Q: What does transition-state theory on rev-vdW-DF2//r2SCAN+rVV10 give for the reaction [C6H6N]* + Ru(EtCp)(NC4H4) → EtCp* + [C6H6N]Ru(NC4H4) (Ru(EtCp)(NC4H4) = (ethylcyclopentadienyl)(pyrrolyl)ruthenium) at a full inhibitor layer of aniline (bound by aniline → C6H6N* + ½ H2; 5.4 per nm²) on pristine Cu(111) (surface cell area 1.48 nm², p = 10 Pa) (remark: not checked against measurements; a higher saddle may lie on the way; a surface atom is drawn up, over an unknown barrier; no saddle was found; the products lie above the transition state; with estimated vibrations)?
A: The log10 of the net rate per site in s⁻¹, ignoring competing reactions (150 °C) is -45.3, the log10 of the net rate per site in s⁻¹, ignoring competing reactions (250 °C) is -36.1 and the log10 of the net rate per site in s⁻¹, ignoring competing reactions (350 °C) is -29.8.

Task: estimate the rev-vdW-DF2//r2SCAN+rVV10 result for the reaction MoO2Cl2 → MoO2Cl* + Cl* at a full inhibitor layer of aniline (bound by aniline → C6H6N* + ½ H2; 3.9 per nm²) on clean c-TaN(100), distorted (supercell area of 1.54 nm²) (remark: not checked against measurements; a surface atom is drawn up, over an unknown barrier; its electronic state is in doubt; the ideal slab's distortion is peculiar to this cell).
Answer: reaction energy (from the separated reactants to the adsorbed products) -0.70 eV

Q: What does r2SCAN+rVV10 give for the reaction RuH(PhEt)* + H2 → RuH2(PhEt·H)* on Si(100)-(2×1), with one H on each dimer atom, carrying the product of Ru(PhEt)(Et-chd) → Ru(PhEt)* + Et-chd (supercell area of 1.18 nm²) (remark: not checked against measurements; a lower path may exist; the precursor's own reaction is doubtful)?
A: The activation barrier (from the adsorbed state) is 1.25 eV and the transition-state energy (relative to the separated reactants) is 1.17 eV.

Q: What does r2SCAN+rVV10 give for the reaction O-H* + Hf(NMe2)4 → O-Hf(NMe2)3* + HNMe2 (Hf(NMe2)4 = tetrakis(dimethylamido)hafnium) at a full inhibitor layer of butyltrihydroxysilane (bound by Si(nBu)(OH)3 + OH* → SiC4H11O3* + H2O; 4.2 per nm²), less one molecule per cell, on amorphous HfO2 surface with an OH density of 6.7 nm⁻² (supercell area of 1.19 nm²) (remark: one patch of a glass that a learned potential made; the inhibitors move aside, over an unknown barrier; the reference layer relaxed to a lower form)?
A: The reacting H-N distance at the transition state is 1.31 Å, the reacting Hf-O distance at the transition state is 2.50 Å, the reacting O-H distance at the transition state is 1.21 Å and the reacting Hf-N distance at the transition state is 2.20 Å.

Q: What does rev-vdW-DF2//r2SCAN+rVV10 give for the reaction Ru(tmm)(CO)3 → Ru(tmm)(CO)2* + CO* (Ru(tmm)(CO)3 = tricarbonyl(trimethylenemethane)ruthenium) at a full inhibitor layer of butanoic acid (bound by nPrCOOH → C4H7O2* + ½ H2; 5.6 per nm²), less one molecule per cell, on bare (100) face of TiN (supercell area of 1.78 nm²) (remark: not checked against measurements; a higher saddle may lie on the way; from a constrained structure, not a true saddle)?
A: The transition-state energy (relative to the separated reactants) is 2.51 eV and the shift of the transition-state energy by the inhibitor (inhibited less uninhibited surface, each at its best site) is 2.81 eV.

Q: What does transition-state theory on rev-vdW-DF2//r2SCAN+rVV10 give for the reaction Ru(dmbd)(CO)2* + H2 → Ru(dmbd)(CO)2(H2) (which leaves the surface) on hydroxylated monoclinic ZrO2(-111), with 4.5 bridging OH per nm², carrying the product of Ru(dmbd)(CO)3 → Ru(dmbd)(CO)2* + CO (surface cell area 1.33 nm², p = 10 Pa) (remark: not checked against measurements)?
A: The log10 of the net rate per site in s⁻¹, ignoring competing reactions (150 °C) is -2.4, the log10 of the net rate per site in s⁻¹, ignoring competing reactions (250 °C) is -1.0, the log10 of the net rate per site in s⁻¹, ignoring competing reactions (350 °C) is -0.1 and the log10 of the net rate per site in s⁻¹, ignoring competing reactions (450 °C) is 0.6.

Q: What does transition-state theory on optB88-vdW//r2SCAN+rVV10 give for the reaction C2H5S* + H2 → C2H6S + H* at a full inhibitor layer of diethyl sulfide (bound by Et2S → C2H5S* + C2H5*; 2.5 per nm²) on pristine Ru(0001) (surface cell area 1.57 nm², p = 10 Pa) (remark: r2SCAN+rVV10 missed its lab check on layers' densities and losses; a bond of the adsorbed molecule is much longer than in the gas; the reference surface relaxed to a lower form)?
A: The Arrhenius activation energy of the reaction from the adsorbed state (250 °C) is 1.15 eV and the log10 of the rate constant of the reaction from the adsorbed state in s⁻¹ (250 °C) is 1.3.

Q: What does rev-vdW-DF2//r2SCAN+rVV10 give for the reaction O-H* + Co(iPr-amd)2 → O-Co(iPr-amd)* + HiPr-amd (Co(iPr-amd)2 = bis(N,N'-diisopropylacetamidinato)cobalt) at a full inhibitor layer of (dimethylamino)trimethylsilane (bound by SiMe3(NMe2) + H* → SiC3H9* + C2H7N; 0.7 per nm²) on methylated amorphous SiO2 (a model of SiOCH), with 2.8 Si-CH3 and 1.4 OH per nm² (1.45 nm² cell) (remark: not checked against measurements; from a constrained structure, not a true saddle; one patch of a glass that a learned potential made; the slab may have a lower form)?
A: The transition-state energy (relative to the separated reactants) is -0.21 eV, the activation barrier (from the adsorbed state) is 0.53 eV and the shift of the transition-state energy by the inhibitor (inhibited less uninhibited surface, each at its best site) is 0.53 eV.

Task: estimate the transition-state theory on rev-vdW-DF2//r2SCAN+rVV10 result for the reaction Mo(C6H6)2 → C12H11Mo* + H* (by C-H scission) at a full inhibitor layer of butanethiol (bound by BuSH → C4H9S* + ½ H2; 6.1 per nm²) on pristine W(110) (surface cell area 1.48 nm², p = 10 Pa) (remark: not checked against measurements; from a constrained structure, not a true saddle; the inhibitors move aside, over an unknown barrier; with estimated vibrations).
Answer: Arrhenius activation energy of the reaction from the adsorbed state (250 °C) 6.57 eV and log10 of the rate constant of the reaction from the adsorbed state in s⁻¹ (250 °C) -51.3

Task: estimate the transition-state theory on optB88-vdW//r2SCAN+rVV10 result for the reaction Mo(cht)(CO)2* + H2 → MoH(CO)2(cht·H)* on β-Si3N4(0001) with 6.0 OH and 6.0 NH per nm², carrying the product of Mo(cht)(CO)3 → Mo(cht)(CO)2* + CO (surface cell area 1.50 nm², p = 10 Pa) (remark: not checked against measurements; an approximate top, which may be no true saddle; the precursor's own reaction is doubtful; the product can fall back, so it assumes a further step that takes 1 s; the slab has a lower form; with estimated vibrations).
Answer: log10 of the net rate per site in s⁻¹, ignoring competing reactions (150 °C) -23.2, log10 of the net rate per site in s⁻¹, ignoring competing reactions (250 °C) -20.9, log10 of the net rate per site in s⁻¹, ignoring competing reactions (350 °C) -19.4 and log10 of the net rate per site in s⁻¹, ignoring competing reactions (450 °C) -18.3

Q: What does r2SCAN+rVV10 give for the reaction Ru(tmm)(CO)3 → RuC7H6O3* (in which the surface's O-H bond parts; Ru(tmm)(CO)3 = tricarbonyl(trimethylenemethane)ruthenium) at a full inhibitor layer of (dimethylamino)trimethylsilane (bound by SiMe3(NMe2) + H* → SiC3H9* + C2H7N; 2.8 per nm²) on hydroxylated wurtzite ZnO(0001), with 5.6 bridging OH per nm² (1.44 nm² cell) (remark: the polar slab has an unscreened field)?
A: The Bader charge of the reacting O atom at the transition state is -1.14 e, the Bader charge of the reacting H atom at the transition state is 0.59 e and the Bader charge of the reacting C atom at the transition state is 1.06 e.

Q: What does transition-state theory on r2SCAN+rVV10 give for the reaction Ru(EtCp)2 → C14H17Ru* + H* (by C-H scission, and then H2O leaves to the gas; Ru(EtCp)2 = bis(ethylcyclopentadienyl)ruthenium) at a full inhibitor layer of 3-hexyne (bound by hexyne + H* → C6H11*; 2.7 per nm²), less one molecule per cell, on amorphous MoO3 with 4.1 OH per nm² (a model of molybdenum's native oxide) (1.46 nm² cell, gas at 10 Pa) (remark: not checked against measurements; from a constrained structure, not a true saddle; one patch of a glass that a learned potential made; with estimated vibrations)?
A: The log10 of the net rate per site in s⁻¹, ignoring competing reactions (150 °C) is -7.0, the log10 of the net rate per site in s⁻¹, ignoring competing reactions (250 °C) is -5.9 and the log10 of the net rate per site in s⁻¹, ignoring competing reactions (350 °C) is -5.1.

Q: What does r2SCAN+rVV10 give for the reaction Si(nPr)(OMe)3 → Si(nPr)(OMe)2* + OMe* (Si(nPr)(OMe)3 = trimethoxy(propyl)silane) on wurtzite CoO(0001) with 5.7 bridging OH per nm² (a model of cobalt's native oxide) (1.40 nm² cell)?
A: The Si-O distance at the transition state (a bond that the reaction forms) is 1.66 Å, the O-Co distance at the transition state (a bond that the reaction forms) is 2.25 Å, the Si-O distance at the transition state (a bond that the reaction breaks) is 2.28 Å and the lower bound on the transition state's imaginary frequency is 125 cm-1.

Q: What does HSE06-D3(BJ)//r2SCAN+rVV10 give for the reaction Mo(C6H6)* + H2 → MoH(C6H6·H)* on amorphous TiO2 (4.1 OH/nm²) after the reaction Mo(C6H6)2 → Mo(C6H6)* + C6H6 (supercell area of 1.46 nm²) (remark: not checked against measurements; its electronic state is in doubt; one patch of a glass that a learned potential made; the precursor's own reaction is doubtful; the product is barely a minimum; the reference surface relaxed to a lower form)?
A: The reaction energy (from the separated reactants to the adsorbed products) is 0.24 eV.

Task: estimate the RPBE//r2SCAN+rVV10 result for the reaction C8H20NSi* → CH2* + C7H18NSi* at a full inhibitor layer of butyl(dimethylamino)dimethylsilane (bound by SiMe2(nBu)(NMe2) → SiC8H20N* + ½ H2; 2.0 per nm²) on pristine Mo(110) (supercell area of 1.54 nm²) (remark: r2SCAN+rVV10 missed its lab check on layers' densities and losses; an unconfirmed saddle).
Answer: activation barrier 0.53 eV